At the transition-state theory on rev-vdW-DF2//r2SCAN+rVV10 level, the reaction HfCl4 → HfCl3* + Cl* at a full inhibitor layer of pyridine (bound by pyridine → C5H4N* + ½ H2; 4.6 per nm²) on bare (110) face of molybdenum (1.54 nm² slab cell, gas phase at 10 Pa) (remark: not checked against measurements; with estimated vibrations) shows an Ea(from adsorbed state, 250 °C) in the Arrhenius rate law of 1.27 eV, a base-10 logarithm of the unimolecular rate constant from the adsorbed state in s⁻¹ at 250 °C of 0.9 and a log10(forward TOF / s⁻¹) at 250 °C, without the back reaction of -10.3.